First-principles data

## ruthenium monosilicide (Pm-3m), Ir impurity, rich limits set by the pure elements or spontaneous vacancies, ignoring other compounds
optB86b-vdW on r2SCAN geometries results
remark: the same calculation in r2SCAN missed its lab check; this route is in doubt
activation energy for Ru-vacancy-mediated diffusion at equilibrium under Ru-rich conditions, referenced to the most stable site: 4.96 eV
equilibrium activation energy for diffusion by the Si vacancy mechanism, relative to its most stable site (Ru-rich limit): 3.86 eV
equilibrium activation energy for diffusion by the Ru vacancy mechanism, relative to its most stable site (Si-rich limit): 4.36 eV
activation energy for Si-vacancy-mediated diffusion at equilibrium under Si-rich conditions, referenced to the most stable site: 5.66 eV

## RuTi (Pm-3m), dissolved Zr, rich limits set by the pure elements or spontaneous vacancies, ignoring other compounds
DFT-r2SCAN results
remark: this method missed its lab check; may not be converged with the cell's size; this route is in doubt
activation energy for Ru-vacancy-mediated diffusion at equilibrium under Ru-rich conditions, referenced to the most stable site: 10.90 eV
equilibrium activation energy for diffusion by the Ru vacancy mechanism, relative to its most stable site (Ti-rich limit): 5.81 eV